First-principles data

yttrium hexaboride (YB6) [#221], (110) face, 8.6 Å film | HSE06 | work function 5.28 eV [observed: YB6 (Pm-3m): work function 2.2 eV (apparent (Richardson) work function, thermionic emission)]
ordered Hf0.8Zr0.2S2 [#12], nanosheet, 1 layer | rev-vdW-DF2 | ionization potential 6.53 eV
Sc8Bi3SbS4 [#42] | HSE06 | volume 22.2 Å³ per atom
Mg4In5Ga [P4/mmm], (101) surface, 12.8 Å film | r2SCAN (remark: doubtful: the cells may differ in a second way, such as a distortion that only some of them made, so their differences needn't come from the stated change) | density of states within about 0.2 eV of the Fermi level 0.416 states/eV per atom